{"formula": "Sr2Au3GaAl4", "sg": "P-4m2", "xc": "r2SCAN", "ωp [eV]": 5.15, "root-mean-square Fermi velocity [×10⁵ m/s]": 7.29, "ρ0 × λ [×10⁻¹⁶ Ω m²]": 14.2, "min. plasma freq. [eV]": 3.27, "largest principal plasma frequency [eV]": 5.87, "resistivity–mean free path product along the best axis [×10⁻¹⁶ Ω m²]": 11.0}
{"formula": "CaCu2", "sg": "P6/mmm", "xc": "r2SCAN", "ωp [eV]": 6.11, "root-mean-square Fermi velocity [×10⁵ m/s]": 8.54, "ρ0 × λ [×10⁻¹⁶ Ω m²]": 11.6, "min. plasma freq. [eV]": 5.00, "largest principal plasma frequency [eV]": 6.59, "resistivity–mean free path product along the best axis [×10⁻¹⁶ Ω m²]": 10.1}
{"formula": "SrCaMgGa", "sg": "F-43m", "xc": "r2SCAN", "ωp [eV]": 4.39, "root-mean-square Fermi velocity [×10⁵ m/s]": 6.25, "ρ0 × λ [×10⁻¹⁶ Ω m²]": 16.5}
{"formula": "Mn4InC2As", "sg": "P-6m2", "xc": "r2SCAN", "ωp [eV]": 1.21, "root-mean-square Fermi velocity [×10⁵ m/s]": 1.98, "ρ0 × λ [×10⁻¹⁶ Ω m²]": 74.2, "min. plasma freq. [eV]": 1.16, "largest principal plasma frequency [eV]": 1.31, "resistivity–mean free path product along the best axis [×10⁻¹⁶ Ω m²]": 73.7}
{"formula": "CrUSe3", "sg": "Pnma", "xc": "r2SCAN", "ωp [eV]": 0.84, "root-mean-square Fermi velocity [×10⁵ m/s]": 1.16, "ρ0 × λ [×10⁻¹⁶ Ω m²]": 87.9, "min. plasma freq. [eV]": 0.74, "largest principal plasma frequency [eV]": 0.98, "resistivity–mean free path product along the best axis [×10⁻¹⁶ Ω m²]": 70.0}
{"formula": "W5As4", "sg": "I4/m", "xc": "r2SCAN", "ωp [eV]": 3.74, "root-mean-square Fermi velocity [×10⁵ m/s]": 5.18, "ρ0 × λ [×10⁻¹⁶ Ω m²]": 18.8, "min. plasma freq. [eV]": 2.59, "largest principal plasma frequency [eV]": 5.34, "resistivity–mean free path product along the best axis [×10⁻¹⁶ Ω m²]": 9.12}
{"formula": "TiPtP", "sg": "P-62m", "xc": "r2SCAN", "ωp [eV]": 2.62, "root-mean-square Fermi velocity [×10⁵ m/s]": 2.37, "ρ0 × λ [×10⁻¹⁶ Ω m²]": 19.1, "min. plasma freq. [eV]": 2.53, "largest principal plasma frequency [eV]": 2.79, "resistivity–mean free path product along the best axis [×10⁻¹⁶ Ω m²]": 16.6}
{"formula": "Hg2Ga2I7", "sg": "P1", "xc": "r²SCAN+rVV10", "ωp [eV]": 1.43, "root-mean-square Fermi velocity [×10⁵ m/s]": 3.79, "ρ0 × λ [×10⁻¹⁶ Ω m²]": 93.7, "min. plasma freq. [eV]": 0.55, "largest principal plasma frequency [eV]": 2.08, "resistivity–mean free path product along the best axis [×10⁻¹⁶ Ω m²]": 44.1}
{"formula": "Ca2Cu3Ga4Al", "sg": "P-4m2", "xc": "r2SCAN", "ωp [eV]": 5.87, "root-mean-square Fermi velocity [×10⁵ m/s]": 7.91, "ρ0 × λ [×10⁻¹⁶ Ω m²]": 11.5, "min. plasma freq. [eV]": 4.91, "largest principal plasma frequency [eV]": 6.30, "resistivity–mean free path product along the best axis [×10⁻¹⁶ Ω m²]": 9.81}
{"formula": "ordered Hf0.25Zr0.75Fe2", "sg": "R3m", "xc": "r2SCAN", "ωp [eV]": 3.38, "root-mean-square Fermi velocity [×10⁵ m/s]": 3.40, "ρ0 × λ [×10⁻¹⁶ Ω m²]": 15.9, "min. plasma freq. [eV]": 3.37, "largest principal plasma frequency [eV]": 3.38, "resistivity–mean free path product along the best axis [×10⁻¹⁶ Ω m²]": 15.8}
{"formula": "Sc3Mn2Co7", "sg": "R-3m", "xc": "r2SCAN", "ωp [eV]": 3.35, "root-mean-square Fermi velocity [×10⁵ m/s]": 2.69, "ρ0 × λ [×10⁻¹⁶ Ω m²]": 14.5, "min. plasma freq. [eV]": 2.77, "largest principal plasma frequency [eV]": 3.60, "resistivity–mean free path product along the best axis [×10⁻¹⁶ Ω m²]": 12.6}
{"formula": "Er5S7", "sg": "C2/m", "xc": "r2SCAN", "ωp [eV]": 2.25, "root-mean-square Fermi velocity [×10⁵ m/s]": 6.27, "ρ0 × λ [×10⁻¹⁶ Ω m²]": 62.4, "min. plasma freq. [eV]": 0.97, "largest principal plasma frequency [eV]": 3.42, "resistivity–mean free path product along the best axis [×10⁻¹⁶ Ω m²]": 27.9}
{"formula": "SrPdZnGa", "sg": "R3m", "xc": "r2SCAN", "ωp [eV]": 4.72, "root-mean-square Fermi velocity [×10⁵ m/s]": 6.26, "ρ0 × λ [×10⁻¹⁶ Ω m²]": 17.9, "min. plasma freq. [eV]": 1.93, "largest principal plasma frequency [eV]": 5.61, "resistivity–mean free path product along the best axis [×10⁻¹⁶ Ω m²]": 13.6}
{"formula": "La2Ag3Ga", "sg": "Pmm2", "xc": "r2SCAN", "ωp [eV]": 3.53, "root-mean-square Fermi velocity [×10⁵ m/s]": 4.24, "ρ0 × λ [×10⁻¹⁶ Ω m²]": 18.4, "min. plasma freq. [eV]": 3.06, "largest principal plasma frequency [eV]": 3.82, "resistivity–mean free path product along the best axis [×10⁻¹⁶ Ω m²]": 16.7}
{"formula": "Mn4Pd5Ag", "sg": "Pmmm", "xc": "r2SCAN", "ωp [eV]": 3.23, "root-mean-square Fermi velocity [×10⁵ m/s]": 6.05, "ρ0 × λ [×10⁻¹⁶ Ω m²]": 31.2, "min. plasma freq. [eV]": 2.83, "largest principal plasma frequency [eV]": 3.78, "resistivity–mean free path product along the best axis [×10⁻¹⁶ Ω m²]": 25.1}
{"formula": "Pd8Zn2As", "sg": "Immm", "xc": "r2SCAN", "ωp [eV]": 4.29, "root-mean-square Fermi velocity [×10⁵ m/s]": 5.74, "ρ0 × λ [×10⁻¹⁶ Ω m²]": 16.2, "min. plasma freq. [eV]": 4.00, "largest principal plasma frequency [eV]": 4.79, "resistivity–mean free path product along the best axis [×10⁻¹⁶ Ω m²]": 14.0}
{"formula": "TaRh4Pt2", "sg": "P1", "xc": "r2SCAN", "ωp [eV]": 3.23, "root-mean-square Fermi velocity [×10⁵ m/s]": 2.63, "ρ0 × λ [×10⁻¹⁶ Ω m²]": 14.1, "min. plasma freq. [eV]": 2.34, "largest principal plasma frequency [eV]": 4.35, "resistivity–mean free path product along the best axis [×10⁻¹⁶ Ω m²]": 8.84}
{"formula": "PrOsPO", "sg": "P4/nmm", "xc": "r2SCAN", "ωp [eV]": 3.01, "root-mean-square Fermi velocity [×10⁵ m/s]": 5.78, "ρ0 × λ [×10⁻¹⁶ Ω m²]": 31.9, "min. plasma freq. [eV]": 0.39, "largest principal plasma frequency [eV]": 3.68, "resistivity–mean free path product along the best axis [×10⁻¹⁶ Ω m²]": 21.4}
{"formula": "La3MnS6", "sg": "Cmc21", "xc": "r²SCAN+rVV10", "ωp [eV]": 0.33, "root-mean-square Fermi velocity [×10⁵ m/s]": 0.76, "ρ0 × λ [×10⁻¹⁶ Ω m²]": 377, "min. plasma freq. [eV]": 0.28, "largest principal plasma frequency [eV]": 0.37, "resistivity–mean free path product along the best axis [×10⁻¹⁶ Ω m²]": 278}
{"formula": "Y4Pt2O", "sg": "P21/m", "xc": "r2SCAN", "ωp [eV]": 2.18, "root-mean-square Fermi velocity [×10⁵ m/s]": 2.47, "ρ0 × λ [×10⁻¹⁶ Ω m²]": 28.3, "min. plasma freq. [eV]": 1.68, "largest principal plasma frequency [eV]": 2.53, "resistivity–mean free path product along the best axis [×10⁻¹⁶ Ω m²]": 21.1}
{"formula": "Ca2Mg12In7", "sg": "P-3", "xc": "r2SCAN", "ωp [eV]": 4.24, "root-mean-square Fermi velocity [×10⁵ m/s]": 6.93, "ρ0 × λ [×10⁻¹⁶ Ω m²]": 21.5, "min. plasma freq. [eV]": 3.01, "largest principal plasma frequency [eV]": 5.99, "resistivity–mean free path product along the best axis [×10⁻¹⁶ Ω m²]": 12.7}
{"formula": "La2PtTe", "sg": "R-3m", "xc": "r²SCAN+rVV10", "ωp [eV]": 2.37, "root-mean-square Fermi velocity [×10⁵ m/s]": 4.05, "ρ0 × λ [×10⁻¹⁶ Ω m²]": 37.5, "min. plasma freq. [eV]": 1.67, "largest principal plasma frequency [eV]": 2.65, "resistivity–mean free path product along the best axis [×10⁻¹⁶ Ω m²]": 30.8}
{"formula": "LaNiP", "sg": "P63/mmc", "xc": "r2SCAN", "ωp [eV]": 2.35, "root-mean-square Fermi velocity [×10⁵ m/s]": 2.85, "ρ0 × λ [×10⁻¹⁶ Ω m²]": 27.7, "min. plasma freq. [eV]": 1.32, "largest principal plasma frequency [eV]": 2.72, "resistivity–mean free path product along the best axis [×10⁻¹⁶ Ω m²]": 21.2}
{"formula": "La5Zn3", "sg": "I4/mcm", "xc": "r2SCAN", "ωp [eV]": 2.44, "root-mean-square Fermi velocity [×10⁵ m/s]": 2.79, "ρ0 × λ [×10⁻¹⁶ Ω m²]": 25.2, "min. plasma freq. [eV]": 2.12, "largest principal plasma frequency [eV]": 2.99, "resistivity–mean free path product along the best axis [×10⁻¹⁶ Ω m²]": 18.3}